* TiNbSi2P2 (No. 99): r²SCAN free-carrier plasma energy without interband screening 3.66 eV, minimum unscreened ħω_p over polarizations 2.00 eV, energy of the lowest-lying plasmon 20.01 eV, percentage of solar radiation absorbed by an opaque slab 51 %, daylight transmission at 10 nm thickness 21 %, spectral extent of optical hyperbolicity 0.17 eV
* AgSbF6 (No. 225): r²SCAN number of electrons in occupied 4d states per Ag atom 9.9, centre of gravity of the occupied Ag 4d states with respect to the top of the valence band -0.55 eV, number of electrons in occupied 5s states per Sb atom 0.6, centre of gravity of the occupied Sb 5s states with respect to the top of the valence band -9.61 eV, number of electrons in occupied 5p states per Sb atom 0.8, centre of gravity of the occupied Sb 5p states with respect to the top of the valence band -6.39 eV
* Al4SnSe7 (No. 7): HSE theoretical direct gap E_g^dir 3.43 eV, bandgap calculated with spin–orbit coupling (SOC) 3.15 eV, theoretical smallest direct gap including spin–orbit coupling (SOC) 3.32 eV
* Sr2YRh4Sn3 (P-4m2): r²SCAN average interband contribution to Im(ε) in the 800–2500 nm range 32
* VRhIr (Cmcm): r²SCAN ⟨V_Bader⟩(V) 9.0 Å^3, ⟨V_Bader⟩(Rh) 14.7 Å^3, ⟨V_Bader⟩(Ir) 17.1 Å^3
* Rh2S3 (No. 148): r²SCAN theoretical direct gap E_g^dir 0.28 eV [experiment: Rh2S3 (orthorhombic, Pbcn): band gap = 0.8 eV (thermal gap)]
* FeAsS (No. 31): r²SCAN number of electrons in occupied 3p states per S atom 4.4, occupied S 3p band center relative to the Fermi level -4.98 eV
* MoPd6Sn (P4/mmm): r²SCAN absolute local spin moment on Mo including SOC 1.27 μB, spin contribution to the total magnetic moment with SOC 1.71 μB per formula unit
* Ba2EuNpO6 (No. 14): r²SCAN E_form -3.3 eV/atom
* NiV3O8 (No. 5): r²SCAN+U shifted to the HSE06 gap refractive index n_b at 589 nm 2.03, refractive index at 589 nm at 22° to the c axis 2.03, n(589 nm) at 19° from the a axis 2.11
* BaCo2V2O8 (No. 148): r²SCAN+U shifted to the HSE06 gap long-wavelength refractive index 2.11, electronic contribution to the dielectric constant 4.44, refractive index at 589 nm 2.18, double refraction at long wavelengths 0.011, birefringence at 589 nm 0.001, V-number 20
* RuRh2Pt3 (P21/m): r²SCAN E_form 0.0 eV/atom
* LiSr3OsO6 (No. 167): r²SCAN electric field gradient V_zz at Li -0.071 ×10²¹ V/m², η_Q(Li) 0.00, magnitude of C_Q(Li) 0.068 MHz, Li NQR frequency ν_NQR (highest line) 0.034 MHz, electric field gradient V_zz at Sr -4.36 ×10²¹ V/m², η_Q(Sr) 0.94
* Ti2Cu3Ga3 (Pmmm): r²SCAN first-neighbor distance r(Cu–Cu) 2.62 Å, shortest Cu–Ga distance 2.63 Å, shortest Ti–Ga distance 2.66 Å
* LaFeNi2 (No. 166): r²SCAN number of electrons in occupied 3d states per Ni atom 8.8, occupied Ni 3d band center relative to the Fermi level -2.04 eV
* YCo2B2C (I4/mmm): r²SCAN average interband contribution to Im(ε) in the 800–2500 nm range 33